Computed values

According to golden rule with model ε(q) on k·p from HSE with spin-orbit coupling, exact exchange interpolated by composition, the Ga3InSb4 system at a strain level of −0.8 percent has a log₁₀ C_hhe (direct) of -27.35 cm⁶/s.
According to DFT (r2SCAN), the (111) face of MgCu2-type BaRh2 has an E_vac − EF of 2.0 eV.
At the B3LYP-D3(BJ) level, simulated (HF)2(H2S) shows a Δr_max(H–F) of 3.08 pm.
According to DFT (r2SCAN), the (211) surface of Pt2PdSi (I4/mcm) has a surface energy γ of 1.6 J m⁻².